Calculated properties

Within revTPSS, H$_{i}^{0}$ in PdMgSrBa (R3m, #160) (28-atom cell) is found to have a density of states within about 0.4 eV of the Fermi level of 0.732 states/eV per atom.